{"formula": "TaPd4Au4", "sg": "I4/mmm", "xc": "r2SCAN meta-GGA", "permittivity at 633 nm (ε1)": -3.5, "permittivity at 633 nm (ε2)": 30}
{"formula": "RbIn2CrBr6", "sg": "P2_1/c, no. 14", "xc": "r²SCAN+U+rVV10", "magnetic moment [μB/atom]": 0.30}
{"formula": "BaPtGaAl2", "sg": "I4mm, no. 107", "xc": "r2SCAN meta-GGA", "field gradient Vzz (Ba) [×10²¹ V/m²]": 6.76, "field gradient's asymmetry (Ba)": 0.00, "quadrupole coupling size (Ba) [MHz]": 38.6, "highest NQR line (Ba) [MHz]": 19.3, "field gradient Vzz (Ga) [×10²¹ V/m²]": 1.31, "field gradient's asymmetry (Ga)": 0.00}
{"formula": "MnCr2Se2S2", "sg": "F-43m, no. 216", "xc": "r2SCAN meta-GGA", "electrons per atom (filled shells, S 3p)": 4.8, "band centre from the valence band top (filled shells, S 3p) [eV]": -3.09}
{"formula": "La2Ir2Al", "sg": "Immm, no. 71", "xc": "r2SCAN meta-GGA", "absorption of a small sphere in water (400 to 700 nm) [μm²/μm³]": 13, "absorption of a small sphere in water (700 to 1350 nm) [μm²/μm³]": 6.0}
{"formula": "Zr6Pt2P", "sg": "P-62m, no. 189", "xc": "r2SCAN meta-GGA", "interband ε2 (3 eV)": 12, "interband ε2 (5 eV)": 12}
{"formula": "Cu4TiTe4", "sg": "I-42m", "xc": "r2SCAN meta-GGA", "calculated least direct gap with spin-orbit coupling [eV]": 1.23}
{"formula": "Hg(PF6)Cl", "sg": "C2, no. 5", "xc": "r²SCAN+rVV10", "mean Bader charge (Hg) [e]": 1.16, "mean Bader charge (P) [e]": 3.99, "mean Bader charge (Cl) [e]": -0.29, "mean Bader charge (F) [e]": -0.81}